{"formula": "interstitial O2 in amorphous In-Zn-O (In:Zn = 1:1)", "case": "at a site beside a void where it rests at charge 0 as a triplet O2 molecule, with O bonded to Zn at 2.39 Å, and O bonded to Zn at 2.46 Å", "xc": "r²SCAN", "remark": "a learned potential made the glass; not checked against measurements, and a related check on crystals missed; one site in one model; includes a lasting rearrangement of the glass", "transition level below conduction band (0/-2) [eV]": 0.25, "transition level below conduction band (-1/-2) [eV]": 0.20}
{"formula": "B at the symmetric [1-100] tilt grain boundary with (11-23) boundary plane in hcp Ru", "case": "one solute atom per 0.83 nm²", "xc": "RPBE", "remark": "only its sign in r2SCAN was checked against measurements", "Rice-Wang change in the work of separation per solute atom (negative if embrittling) (solute left where the cleavage finds it) [eV]": 0.21}
{"formula": "amorphous 2:1:1 indium-gallium-zinc oxide", "case": "Zn atom (bonded to 4 O at 1.89 to 2.04 Å) (the higher in coupling of 2 such), defect-free, quenched sample 7", "xc": "r²SCAN with semicore states", "remark": "such values missed their lab check; a learned potential made the glass; the sign means little, as η is near 1", "quadrupole coupling C_Q of ⁶⁷Zn [MHz]": -15.9}
{"formula": "Mn(CO)3 + Cl⁺ + 2e⁻ channel in the electron ionization of gas-phase MnCl(CO)3", "xc": "PBE0-D3(BJ)//ωB97X-D3(BJ)", "remark": "not checked against measurements", "thermochemical threshold energy at 0 K [eV]": 16.90}
{"formula": "the gas-phase dissociative ionization e⁻ + GeF2Cl → GeF2 + Cl⁺ + 2 e⁻", "xc": "CCSD(T)//ωB97X-D3(BJ)", "remark": "not checked against measurements", "thermochemical threshold energy at 0 K [eV]": 14.47}
{"formula": "underdense amorphous InGaZnO4 of density 4.75 g/cm³", "case": "O atom (bonded to 1 In and 3 Ga at 1.92 to 2.51 Å), defect-free, quenched sample 1", "xc": "HSE06 on r²SCAN geometries", "remark": "such values missed their lab check; a learned potential made the glass", "quadrupole coupling C_Q of ¹⁷O [MHz]": 3.57}
{"formula": "TiCl4/a-HfO2 (6.7 F nm⁻²)", "case": "coverage 0.84 per nm², intact", "xc": "r²SCAN+rVV10", "remark": "one small patch, and a learned potential made the glass; the surface is metastable, as it has a lower form; a bond of the surface opens", "shortest bond from adsorbate Cl to surface Hf [Å]": 2.62, "shortest bond from adsorbate Ti to surface F [Å]": 2.23, "shortest bond from adsorbate Ti to surface O [Å]": 2.05, "largest change in Ti-Cl bond length on adsorption [Å]": 0.305}
{"formula": "H-passivated GaN(0001) (2×2) surface with N adatoms", "case": "reaction GaCl3(g) + H* → GaCl2* + HCl(g) (exchange with a surface group; the molecule's Cl atom bonds to the surface group's H atom, and the rest of the molecule stays on the surface) at a surface N adatom, 1.05 nm² cell", "xc": "rev-vdW-DF2//r²SCAN+rVV10", "remark": "not checked against measurements; the saddle may be that of another motion", "activation barrier (from the adsorbed state) [eV]": 2.96, "transition-state energy (relative to the separated reactants) [eV]": 0.12, "reverse barrier (from the adsorbed products) [eV]": 0.01, "overall barrier (largest rise from any state to a later one, desorption included) [eV]": 3.35}